HSE06 gives a Ge-for-O substitution (site 3 of 4) in orthorhombic NbVO$_5$ (Pnma, #62) (1 out of 20) an a-axis length of 11.78 Å, a unit cell dimension b of 5.619 Å, a cell length c of 7.129 Å, an average distance from the dopant site to its nearest neighbor of 1.937 Å and a ΔV$_{atom}$/V$_{atom}$ of 3.453 %.
HISS gives the (100) facet of tetragonal Cu$_2$NiAsS$_4$ (I$\bar{4}$2m, #121) (thickness t = 10.4 Å) an ionization potential of 5.73 eV.
Measurements on LiF2H (R-3m) find a formation enthalpy of -945.3 kJ/mol (298 K). PET-MAD-S 1.6 (machine-learned potential) gives rhombohedral LiF$_2$H (R$\bar{3}$m, #166) a ΔE$_f$ of -2.46 eV atom⁻¹.
HSEsol predicts that Mo2S8TiW (Imm2) has a near-Fermi-level density of states (DOS, window half-width ≈ 0.4 eV) of 0.173 states/eV per atom.
r2SCAN-L gives Bi3IrO7 (Cmcm) a near-Fermi-level density of states (DOS, window half-width ≈ 0.4 eV) of 0.355 states/eV per atom.
r2SCAN+rVV10 predicts that a neutral Hf monovacancy (site 1 of 2) in tetragonal ordered Hf$_{0.75}$Zr$_{0.25}$O$_2$ (I$\bar{4}$2m, #121) (supercell size: 24 atoms, reference: pure elements) (remark: doubtful: it includes the strain energy of another functional's geometry) has an E$_{form}$ of 17.25 eV.
PET-MAD-S 1.6+D3(BJ) (machine-learned potential) gives monoclinic Nb$_2$Sn$_3$S$_{10}$ (C2/m, #12) a Hill-averaged shear modulus G$_H$ of 24.22 GPa, a Hill Young's modulus E$_H$ of 58.91 GPa and a Voigt-Reuss-Hill Poisson ratio ν$_{VRH}$ of 0.216.
r2SCAN predicts that a Ga-for-Ge substitution (site 2 of 3) in trigonal Ge$_3$Zr$_2$TiO$_9$ (P3, #143) (1 out of 9) has a substitution energy of 0.41 eV.
optPBE-vdW gives the (11$\bar{2}$0) facet of hexagonal Zr$_2$PtPdGa$_2$ (P$\bar{6}$m2, #187) (thickness t = 11.2 Å) a near-Fermi-level density of states (DOS, window half-width ≈ 0.2 eV) of 0.715 states/eV per atom.
HSE06 gives NbMo7 (R-3m) a near-Fermi-level density of states (DOS, window half-width ≈ 0.4 eV) of 0.408 states/eV per atom.
PBEsol predicts that Ru substituting for Fe in Y2Fe2CSn2 (C2/m) (1 in 8) has a near-Fermi-level density of states (DOS, window half-width ≈ 0.4 eV) of 0.604 states/eV per atom.
HSE06 predicts that a neutral Al monovacancy in MnCrAlO$_4$ spinel (Imma, #74) (28-atom supercell) has a computed largest spacing between adjacent energy levels near the Fermi level of 1.845 eV, a computed E$_{gap}$ (HOMO-LUMO) of 0.323 eV, a total spin magnetic moment of the cell of 11 Bohr magnetons and a maximum site-projected spin moment of 4.200 Bohr magnetons.
PBEsol predicts that a neutral Pt monovacancy (5-fold site) in tetragonal La$_2$Pt$_3$AgSn$_4$ (P$\bar{4}$m2, #115) (30-atom supercell) has a near-Fermi-level density of states (DOS, window half-width ≈ 0.4 eV) of 0.494 states/eV per atom.
LDA predicts that tetragonal Ru$_4$RhAl$_5$ (P4/mmm, #123) (remark: doubtful: it includes the strain energy of another functional's geometry) has a ΔE$_f$ of -0.73 eV atom⁻¹.
PBEsol predicts that triclinic CaPb$_2$O$_5$ (P$\bar{1}$, #2) has a ρ of 7.560 g/cm3, an avg. NN distance r$_{NN}$ of 2.152 Å, an a-axis length of 5.693 Å, a unit cell dimension b of 6.348 Å, a cell length c of 7.746 Å and an average distance from Pb to its 4 nearest neighbors of 2.150 Å.
LDA gives a neutral C interstitial in Hf5Nb3CN7 (Pm) (32-atom cell) a near-Fermi-level density of states (DOS, window half-width ≈ 0.4 eV) of 0.325 states/eV per atom.
r2SCAN+SOC predicts that a Mg-for-W substitution in hexagonal WRh$_3$ (P6$_3$/mmc, #194) (1 out of 6) has a substitution energy of -0.33 eV.
HSE06 predicts that the (010) facet of orthorhombic NbFeGe (Pnma, #62) (thickness t = 9.5 Å) (remark: doubtful: it includes the strain energy of another functional's geometry) has a specific surface energy of 0.25 J/m^2.
PBEsol predicts that Pb substituting for Li (next to 6 Cl) in Li4Cl3Br (Pm-3m) (1 in 32) has a spectral reflectance at 589 nm of 10.24 %, an optical constant n at 589 nm of 1.935, an optical extinction coefficient at a wavelength of 589 nm of 0.093, an optical constant n at 193 nm of 2.572 and an optical extinction coefficient at a wavelength of 193 nm of 0.295.
Hartree-Fock gives an Y-for-Ca substitution in monoclinic CaCuF$_5$ (C2/c, #15) (1 out of 4) (remark: not the ground state) a total spin magnetic moment of the cell of 7 Bohr magnetons and a maximum site-projected spin moment of 1.777 Bohr magnetons.
r2SCAN gives a neutral Cd vacancy (site 4 of 6) in Cd6STe5 (P3m1) (36-atom cell, from the pure elements) an E$_{form}$ of 2.84 eV.
PBEsol gives a neutral Au monovacancy in trigonal HfNiAuAl (P$\bar{3}$m1, #164) (supercell size: 32 atoms, reference: pure elements) an E$_{form}$ of 1.89 eV.
r2SCAN-L predicts that monoclinic ordered PtS$_{1.25}$Te$_{0.75}$ (Pm, #6) has a near-Fermi-level density of states (DOS, window half-width ≈ 0.4 eV) of 0.232 states/eV per atom.
r2SCAN predicts that tetragonal Pd$_2$AuIn (P4/mmm, #123) has a near-Fermi-level density of states (DOS, window half-width ≈ 0.4 eV) of 0.206 states/eV per atom.